First-principles data

Calculations on a vacancy (V_C) in carbon (Fd-3m, no. 227) (charge -2, spin 1, about C3v symmetry, nucleus: C with 4 C at 1.53 to 1.55 Å, 2.44 Å from the atom with the most spin, mean of 3 alike) with DFT-HSE06 yield an isotropic ¹³C hyperfine coupling constant of 14.0 MHz, a ¹³C anisotropic hyperfine parameter b (A∥ = a + 2b) of 1.77 MHz, a Voronoi atomic spin population ρ of 0.027 electrons, a s contribution to the site's PAW-sphere spin magnetisation of 0.004 electrons and a net p-electron spin within the atom's projector augmented-wave sphere of 0.017 electrons. Calculations on interstitial Ni in 4H-SiC (P63mc) (4H polytype, charge +1, spin 1/2, about Cs symmetry, nucleus: C with 4 Si at 1.88 to 1.89 Å, 4.74 Å from the atom with the most spin, mean of 2 alike) with DD-PBE0 on HSE06 geometries yield an isotropic ¹³C hyperfine coupling constant of 2.94 MHz, a ¹³C anisotropic hyperfine parameter b (A∥ = a + 2b) of 2.62 MHz and a Voronoi atomic spin population ρ of 0.021 electrons. Calculations on interstitial C in diamond cubic Si (Fd-3m) (charge +1, spin 1/2, about C2v symmetry, nucleus: C with 3 Si at 1.77 to 1.85 Å, part of the defect and with the most spin) with PBEsol on HSE06 geometries (remark: another electronic state than HSE06's) yield an isotropic ¹³C hyperfine coupling constant of 15.3 MHz, a ¹³C anisotropic hyperfine parameter b (A∥ = a + 2b) of 16.5 MHz and a Voronoi atomic spin population ρ of 0.190 electrons. With DFT-HSE06, we obtain for the carbon–carbon complex (C_O–C_Si) in quartz (silicon(IV) oxide) (P3₂21, no. 154) (charge -1, spin 1/2, about C1 symmetry, nucleus: C with 3 O at 1.39 to 1.42 Å and 1 C at 1.50 Å, part of the defect, 1.5 Å from the atom with the most spin) (remark: this charge is never the stable one) an isotropic ¹³C hyperfine coupling constant of -30.2 MHz, a ¹³C anisotropic hyperfine parameter b (A∥ = a + 2b) of 1.60 MHz, a Voronoi atomic spin population ρ of 0.008 electrons, a s contribution to the site's PAW-sphere spin magnetisation of -0.004 electrons and a net p-electron spin within the atom's projector augmented-wave sphere of -0.012 electrons.